Q: What does PET-OMat-S (machine-learned potential) give for CNZr3 (space group R3c)?
A: The elastic constant C44 is 95.51 GPa, the Poisson's ratio (Hill average) is 0.269, the longitudinal speed of sound in a polycrystal is 6.772 km/s, the transverse speed of sound in a polycrystal is 3.807 km/s and the elastic Debye temperature is 511.6 K.

Task: estimate the MACE-MPA-0 (machine-learned potential) result for MoRu6Ti (space group P-6m2).
Answer: elastic constant C44 97.37 GPa